DFT results

amorphous InGaZnO4 of low density (5.24 g/cm³), O atom (bonded to 3 Ga; 2.58 Å from the defect) at an O vacancy (charge +2; the missing O was bonded to 1 In and 2 Ga; nearest metals Ga at 1.9 Å, Ga at 2.2 Å, In at 2.7 Å, Ga at 3.2 Å and Zn at 3.5 Å)
functional: HSE06 on r2SCAN geometries
remark: such values missed their lab check; a learned potential made the glass
¹⁷O quadrupole coupling constant (C_Q): 6.97 MHz